Computed values

Q: What does r²SCAN+U+rVV10 give for CoBa₂O₃I (P4/nmm)?
A: The largest atomic magnetic moment is 2.74 Bohr magnetons, the magnetization is 0.00 T and the energy of the lowest non-ferromagnetic order relative to the ferromagnetic state is -154.2 meV per magnetic atom.

Task: estimate the r²SCAN+U result for iron tetrafluoride (Cmce).
Answer: largest atomic magnetic moment 3.17 Bohr magnetons, magnetization 0.00 T and energy of the lowest non-ferromagnetic order relative to the ferromagnetic state -11 meV per magnetic atom

Q: What does GGA-PBE give for AlGa₂Mn₃ (Cmmm)?
A: The largest atomic magnetic moment is 2.51 Bohr magnetons, the magnetization is 1.07 T, the magnitude of the spin polarization at the Fermi level is 33 % and the energy of the lowest non-ferromagnetic order relative to the ferromagnetic state is 37 meV per magnetic atom.

Task: estimate the GGA-PBE result for Na₃CrO₈ (P2).
Answer: largest atomic magnetic moment 0.45 Bohr magnetons, magnetization 0.18 T, magnitude of the spin polarization at the Fermi level 100 % and energy of the lowest non-ferromagnetic order relative to the ferromagnetic state 0.0 meV per magnetic atom

Task: estimate the r²SCAN result for manganese hexafluorozirconate (P6₃/mmc).
Answer: largest atomic magnetic moment 4.25 Bohr magnetons, magnetization 0.00 T and energy of the lowest non-ferromagnetic order relative to the ferromagnetic state -1 meV per magnetic atom

Task: estimate the r²SCAN result for NaMoO2 (R-3m).
Answer: largest atomic magnetic moment 0.76 Bohr magnetons, magnetization 0.00 T, magnitude of the spin polarization at the Fermi level 0.0 % and energy of the lowest non-ferromagnetic order relative to the ferromagnetic state -29 meV per magnetic atom

Q: What does r²SCAN give for Al₃NiTi₂ (Cmcm) (remark: the magnetic order is undecided)?
A: The largest atomic magnetic moment is 0.71 Bohr magnetons, the magnetization is 0.00 T, the magnitude of the spin polarization at the Fermi level is 0.0 % and the energy of the lowest non-ferromagnetic order relative to the ferromagnetic state is -1 meV per magnetic atom.

Task: estimate the r²SCAN result for IrCeB (P2₁2₁2₁).
Answer: largest atomic magnetic moment 0.60 Bohr magnetons and magnitude of the spin polarization at the Fermi level 38 %

Q: What does GGA-PBE give for V₅B₄S₄ (C2/m)?
A: The largest atomic magnetic moment is 1.05 Bohr magnetons, the magnetization is 0.00 T, the magnitude of the spin polarization at the Fermi level is 0.0 % and the energy of the lowest non-ferromagnetic order relative to the ferromagnetic state is -23 meV per magnetic atom.

Task: estimate the r²SCAN+U result for Ni₆Bi₂O₁₁ (P1̄).
Answer: largest atomic magnetic moment 1.65 Bohr magnetons, magnetization 0.00 T and energy of the lowest non-ferromagnetic order relative to the ferromagnetic state -52 meV per magnetic atom

Q: What does r²SCAN+U give for TiRbF₄ (Cmcm)?
A: The largest atomic magnetic moment is 0.70 Bohr magnetons, the magnetization is 0.00 T and the energy of the lowest non-ferromagnetic order relative to the ferromagnetic state is -18 meV per magnetic atom.

Q: What does r²SCAN give for PtIrRh (P3m1)?
A: The largest atomic magnetic moment is 0.72 Bohr magnetons, the magnetization is 0.13 T, the magnitude of the spin polarization at the Fermi level is 8 % and the energy of the lowest non-ferromagnetic order relative to the ferromagnetic state is 2 meV per magnetic atom.